Computed values

We ran r2SCAN on Sr2GeSi (Amm2) and found that its mean interband ε2 from 800 to 2500 nm is 8.7.

We ran r2SCAN on Ti3Rh4In (Pmma) and found that its mean interband ε2 from 800 to 2500 nm is 36.

When TiVGa2 (P4/mmm) is calculated with r2SCAN, the mean interband ε2 from 800 to 2500 nm is 29.

We ran r2SCAN on BaMg2PdAl (P4/mmm) and found that its mean interband ε2 from 800 to 2500 nm is 16.

When ZrBi3 (Cmcm) is calculated with r2SCAN+rVV10, the mean interband ε2 from 800 to 2500 nm is 42.

When NiRhAs4 (P2_1/c) is calculated with r2SCAN, the mean interband ε2 from 800 to 2500 nm is 27.

When ZrAgB (Cmcm) is calculated with r2SCAN, the mean interband ε2 from 800 to 2500 nm is 24.

When Ti2As (Pnma) is calculated with r2SCAN, the mean interband ε2 from 800 to 2500 nm is 36.

We ran r2SCAN on CoNi3Si2 (Ibam) and found that its mean interband ε2 from 800 to 2500 nm is 27.

When HfV2 (I4_122) is calculated with r2SCAN, the mean interband ε2 from 800 to 2500 nm is 47.

We ran r2SCAN on Y2AuSi2 (P4/mbm) and found that its mean interband ε2 from 800 to 2500 nm is 21.

We ran r2SCAN on Y2RhIrSi2 (Pmc2_1) and found that its mean interband ε2 from 800 to 2500 nm is 25.

When Zr3Rh2PtAl3 (P-62m) is calculated with r2SCAN, the mean interband ε2 from 800 to 2500 nm is 26.

When AcNiSbH (P3m1) is calculated with r2SCAN, the mean interband ε2 from 800 to 2500 nm is 11.

We ran r2SCAN on Sc4Sb3As (Cmmm) and found that its mean interband ε2 from 800 to 2500 nm is 12.

When Sc2MoAl3 (R-3m) is calculated with r2SCAN, the mean interband ε2 from 800 to 2500 nm is 27.

When Ti3PdN (Imma) is calculated with r2SCAN, the mean interband ε2 from 800 to 2500 nm is 34.

We ran r2SCAN on Zr3NiAl3Ge2 (P-62m) and found that its mean interband ε2 from 800 to 2500 nm is 29.

When SrPd4Si4 (I4/m) is calculated with r2SCAN, the mean interband ε2 from 800 to 2500 nm is 9.5.

We ran r2SCAN on Cu3Ag3Zn2 (Amm2) and found that its mean interband ε2 from 800 to 2500 nm is 23.

We ran r2SCAN on TaMnAl2 (P4mm) and found that its mean interband ε2 from 800 to 2500 nm is 13.

When Y5MgIn6 (Immm) is calculated with r2SCAN, the mean interband ε2 from 800 to 2500 nm is 38.

We ran r2SCAN on Hf10Ga6N (P-31m) and found that its mean interband ε2 from 800 to 2500 nm is 30.

When SrIrGa (C2/m) is calculated with r2SCAN, the mean interband ε2 from 800 to 2500 nm is 21.